Calculated properties

At the a collision-limit estimate on PBE0-D3(BJ) level, the gas-phase reaction GeMe3(CF3) → GeMe3 + CF3 (remark: not checked against measurements) shows a log10 of an upper bound on the high-pressure rate constant in s⁻¹ (200 °C) of -16.6, a log10 of an upper bound on the high-pressure rate constant in s⁻¹ (300 °C) of -10.3 and a log10 of an upper bound on the high-pressure rate constant in s⁻¹ (400 °C) of -5.9.

At the a collision-limit estimate on ωB97M(2)//PBE0-D3(BJ) level, the gas-phase reaction VCl3(OSiMe3) → VCl3 + OSiMe3 (remark: not checked against measurements) shows a log10 of an upper bound on the high-pressure rate constant in s⁻¹ (200 °C) of -26.5, a log10 of an upper bound on the high-pressure rate constant in s⁻¹ (300 °C) of -18.5 and a log10 of an upper bound on the high-pressure rate constant in s⁻¹ (400 °C) of -12.9.